DFT results

| Crystal | Symmetry | System | experiment | Method | Result |
|---|---|---|---|---|---|
| Fe2PtPd9 | P4/mmm | - | - | PBE | electronic DOS in a window of about ±0.4 eV centered on the Fermi energy 0.976 states/eV per atom; spin polarization P close to the Fermi level -28.60 %; largest atomic spin magnetic moment 3.270 μB |
| C14 Laves phase NbFe2 | P63/mmc | +2% biaxial strain in the (0001) plane, other dimensions held | - | WC | electronic DOS in a window of about ±0.4 eV centered on the Fermi energy 1.413 states/eV per atom; spin polarization P close to the Fermi level -5.30 %; largest atomic spin magnetic moment 1.458 μB |
| Mo1 Ta1 | R-3m | - | - | r2SCAN | electronic DOS in a window of about ±0.4 eV centered on the Fermi energy 0.776 states/eV per atom; energy relative to the ordered Cmmm structure -17.14 meV atom⁻¹ |
| GeGa4Te7 | P-3m1 | - | - | rev-vdW-DF2 | electronic DOS in a window of about ±0.4 eV centered on the Fermi energy 0.454 states/eV per atom |
| Hf1 Si2 Zr1 | Pmn21 | - | - | r²SCAN+SOC | electronic DOS in a window of about ±0.4 eV centered on the Fermi energy 0.257 states/eV per atom |
| FePt3 | P4/mmm | at 6 GPa | FePt3 (Pm-3m) at ambient pressure: ordered moment 3.3 μB (for Fe) | r2SCAN | electronic DOS in a window of about ±0.4 eV centered on the Fermi energy 0.690 states/eV per atom; largest atomic spin magnetic moment 3.506 μB |
| Al8 Lu1 Mn4 | I4/mmm | under an applied pressure of 4 GPa | - | LDA | electronic DOS in a window of about ±0.4 eV centered on the Fermi energy 0.640 states/eV per atom |
| Co4 Ru1 Si10 | Immm | (001)-plane biaxial strain: -1.5% | - | r2SCAN | electronic DOS in a window of about ±0.4 eV centered on the Fermi energy 0.384 states/eV per atom |
| S4 Sn1 W1 | Imma | (001)-plane biaxial strain: -1% | - | PBEsol | electronic DOS in a window of about ±0.4 eV centered on the Fermi energy 0.391 states/eV per atom; E_strained − E_unstrained 1.208 meV atom⁻¹; mean biaxial stress (tension positive) -0.846 GPa |
| Mo2 Te8 Ti1 W1 | Pm | (010)-plane biaxial strain: +4.5% | - | PBE+D3(BJ) | electronic DOS in a window of about ±0.4 eV centered on the Fermi energy 0.488 states/eV per atom; E_strained − E_unstrained 27.07 meV atom⁻¹; mean biaxial stress (tension positive) 3.578 GPa |
| alpha-titanium aluminium carbide 312 | - | (0001)-plane biaxial strain: +1% | - | r2SCAN | electronic DOS in a window of about ±0.4 eV centered on the Fermi energy 0.288 states/eV per atom |
| Ag2Nb3S6Te | Amm2 | -3% biaxial strain in the (001) plane | - | r2SCAN | electronic DOS in a window of about ±0.4 eV centered on the Fermi energy 0.348 states/eV per atom; E_strained − E_unstrained 24.89 meV atom⁻¹; mean biaxial stress (tension positive) -7.016 GPa |
| CaMg4Y | P-6m2 | - | - | r2SCAN | electronic DOS in a window of about ±0.4 eV centered on the Fermi energy 0.718 states/eV per atom |
| S6 Se2 Sn1 W3 | Pm | - | - | rev-vdW-DF2 | electronic DOS in a window of about ±0.4 eV centered on the Fermi energy 0.187 states/eV per atom |
| H4 Hf1 V2 | I41/a | (001)-plane biaxial strain: -1% | - | r2SCAN | electronic DOS in a window of about ±0.4 eV centered on the Fermi energy 0.429 states/eV per atom; E_strained − E_unstrained 1.350 meV atom⁻¹; mean biaxial stress (tension positive) -2.479 GPa |
| SrGdCu10 | P6/mmm | - | - | PBE | electronic DOS in a window of about ±0.4 eV centered on the Fermi energy 0.628 states/eV per atom; spin polarization P close to the Fermi level -24.31 %; largest atomic spin magnetic moment 6.793 μB |